First-principles data

compound  symmetry  case  theory  remark  specific surface energy [J/m^2]
(31-2) O6 Ru1 Sr2 Ta1 surface  C2/m  -  DFT (r2SCAN)  -  1.50
(11-22) P4 Ru6 Ti1 surface  P-6m2  -  DFT (r2SCAN)  -  2.08
(221) Gd3 O6 Sc1 surface  Cmc21  -  DFT (r2SCAN)  -  1.14
(011) Hf5 Sb2 Sn1 Zn1 surface  Cmcm  -  DFT (r2SCAN)  -  1.53
(110) Os4 Sc11 surface  Fm-3m  -  DFT (r2SCAN)  -  1.65
(013) B2 Cr1 V1 surface  Amm2  spin polarisation off  DFT (r2SCAN)  -  3.59
LiMn3O6  C2/c  (010) surface  DFT (r2SCAN)  -  0.86
(11-20) Al1 Fe3 Si2 surface  P6/mmm  -  DFT (r2SCAN)  -  2.21
(104) Cu1 In3 Mg4 surface  P4/mmm  -  DFT (r2SCAN)  -  0.60
(100) P1 Zr3 surface  P42/n  -  DFT (r2SCAN)  -  1.96
(103) Cs2 In7 Sb1 surface  P-4m2  -  DFT (r2SCAN)  -  0.41
Zr3TiO8  I-42m  (001) surface  r2SCAN+rVV10  -  1.54
(111) elpasolite-type K2NaGaF6 surface  -  -  DFT (r2SCAN)  -  0.55
(31-1) Mn5 O8 surface  C2/m  -  r2SCAN+U  -  0.96
(110) inverse trirutile Cr2WO6 surface  -  -  r2SCAN+U  -  1.28
AgSbTe  C2/m  (201) surface  DFT (r2SCAN)  -  0.21
(100) O19 Sr7 W4 surface  C2/m  -  r2SCAN+rVV10  -  0.89
(110) Au1 Ga1 Se2 surface  Cc  -  r2SCAN+rVV10  -  0.52
(110) Cu1 Pd6 Zr1 surface  P4/mmm  -  DFT (r2SCAN)  -  1.83
(0001) Br3 In1 Sn1 surface  R3c  -  r2SCAN+rVV10  -  0.16
(21-31) Cu6 Li1 surface  R-3  -  DFT (r2SCAN)  -  1.38
(0001) α-bismuth iron oxide surface  -  -  r2SCAN+U  -  1.06
(211) Al1 Li1 Se4 Sn1 surface  I-4  -  r2SCAN+rVV10  perhaps lowered by a distortion  0.63
(10-12) C2 Hf1 Ta3 surface  P-3m1  -  DFT (r2SCAN)  -  2.28